DFT results

Calculations on NaHfVSe4 (No. 8) with r2SCAN+rVV10 yield a NN V–Se separation of 2.58 Å, a NN Hf–Se separation of 2.63 Å and a NN Na–Se separation of 2.94 Å.
Calculations on CaLaMgGa (No. 216) with r²SCAN yield a La 5d orbital occupancy per atom of 2.7, a DOS-weighted average of E − E_F over occupied La 5d states of -1.64 eV, a La 4f orbital occupancy per atom of 0.1, a DOS-weighted average of E − E_F over occupied La 4f states of -0.83 eV, a Ga 4s orbital occupancy per atom of 1.4 and a DOS-weighted average of E − E_F over occupied Ga 4s states of -5.92 eV.